Within r²SCAN, SrAuZnGa2 (I-4m2) is found to have a shortest Ga–Ga bond length of 2.58 Å, a nearest-neighbour Au–Ga distance of 2.60 Å, a nearest-neighbour Zn–Ga distance of 2.60 Å and a nearest-neighbour Sr–Ga distance of 3.39 Å.
Au4Al3Sn (Pmm2) was studied in r²SCAN, where its nearest-neighbour Au–Al distance equals 2.53 Å and its nearest-neighbour Au–Sn distance equals 2.70 Å.
Within r²SCAN, ReTc2Se4 (P1) is found to have a nearest-neighbour Tc–Se distance of 2.49 Å and a nearest-neighbour Re–Se distance of 2.51 Å.
Within r²SCAN, Pt5AgZn4 (P4/mmm) is found to have a nearest-neighbour Pt–Zn distance of 2.61 Å and a shortest Ag–Ag bond length of 2.86 Å.
Within r²SCAN, TiRh5Al4 (P4/mmm) is found to have a nearest-neighbour Rh–Al distance of 2.56 Å and a nearest-neighbour Ti–Rh distance of 2.72 Å.
Within r²SCAN, Rb3AgZn2F9 (P-3m1) is found to have a nearest-neighbour Zn–F distance of 2.01 Å, a nearest-neighbour Ag–F distance of 2.23 Å and a nearest-neighbour Rb–F distance of 2.94 Å.
LaWFe11 (Imm2) was studied in r²SCAN, where its shortest Fe–Fe bond length equals 2.38 Å, its nearest-neighbour W–Fe distance equals 2.41 Å and its nearest-neighbour La–Fe distance equals 3.06 Å.
Sc2TiAuN (P4/mmm) was studied in r²SCAN, where its nearest-neighbour Ti–N distance equals 2.07 Å, its nearest-neighbour Sc–N distance equals 2.18 Å and its nearest-neighbour Sc–Au distance equals 3.01 Å.
Within r2SCAN+rVV10, LiAgCeCl6 (P-31c) is found to have a nearest-neighbour Li–Cl distance of 2.56 Å, a nearest-neighbour Ce–Cl distance of 2.63 Å and a nearest-neighbour Ag–Cl distance of 2.71 Å.
Within r²SCAN, Sc3Ru4In (R-3m) is found to have a nearest-neighbour Sc–Ru distance of 2.74 Å and a nearest-neighbour Ru–In distance of 2.76 Å.
Ba2ReH7 (Fmm2) was studied in r²SCAN, where its nearest-neighbour Re–H distance equals 1.69 Å and its nearest-neighbour Ba–H distance equals 2.52 Å.
Within r2SCAN+rVV10, FrAtCl4 (C2/c) is found to have a nearest-neighbour At–Cl distance of 2.58 Å and a nearest-neighbour Fr–Cl distance of 3.55 Å.
Sc8GeAs5 (I-4) was studied in r²SCAN, where its nearest-neighbour Sc–Ge distance equals 2.71 Å and its nearest-neighbour Sc–As distance equals 2.72 Å.
Within r²SCAN, Pd3AuAl4 (R3) is found to have a nearest-neighbour Pd–Al distance of 2.57 Å and a nearest-neighbour Au–Al distance of 2.63 Å.
Rb2KIrO6 (Fm-3m) was studied in r²SCAN, where its nearest-neighbour Ir–O distance equals 1.84 Å, its nearest-neighbour K–O distance equals 2.59 Å and its nearest-neighbour Rb–O distance equals 3.15 Å.
Within r²SCAN, Ni3Rh3Zn (R-3) is found to have a shortest Ni–Ni bond length of 2.51 Å, a nearest-neighbour Ni–Rh distance of 2.55 Å and a nearest-neighbour Ni–Zn distance of 2.55 Å.
Within r2SCAN+rVV10, NpIBrF (R3m) is found to have a nearest-neighbour Np–F distance of 2.42 Å, a nearest-neighbour Np–Br distance of 3.08 Å and a nearest-neighbour I–F distance of 3.27 Å.
Within r²SCAN, Nb5Mo4Co (P4/mmm) is found to have a nearest-neighbour Nb–Co distance of 2.72 Å and a nearest-neighbour Nb–Mo distance of 2.76 Å.
Y2ScAg3 (P4/mmm) was studied in r²SCAN, where its nearest-neighbour Sc–Ag distance equals 2.97 Å and its nearest-neighbour Y–Ag distance equals 3.12 Å.
Within r²SCAN, NiNp3O10 (P-1) is found to have a nearest-neighbour Np–O distance of 1.82 Å and a nearest-neighbour Ni–O distance of 1.97 Å.
RbYbI3 (Pnma) was studied in r2SCAN+rVV10, where its nearest-neighbour Yb–I distance equals 3.03 Å and its nearest-neighbour Rb–I distance equals 3.73 Å.
Within r²SCAN, CaMgIn (P63/mmc) is found to have a nearest-neighbour Mg–In distance of 2.92 Å and a nearest-neighbour Ca–Mg distance of 3.44 Å.
Within r²SCAN, Ni9Ga2Sn (P4/mmm) is found to have a nearest-neighbour Ni–Ga distance of 2.49 Å, a shortest Ni–Ni bond length of 2.49 Å and a nearest-neighbour Ni–Sn distance of 2.55 Å.
TaZn5 (Cmmm) was studied in r²SCAN, where its shortest Zn–Zn bond length equals 2.55 Å and its nearest-neighbour Ta–Zn distance equals 2.71 Å.